According to PBEsol, trigonal Y5SrP2S4 [P-3m1, trigonal] has a ρ of 4.59 g/cm3, a decomposition energy ΔE_d (compound minus competing phases) of 12 meV/atom and a total DOS at the Fermi energy of 0.32 per eV per atom.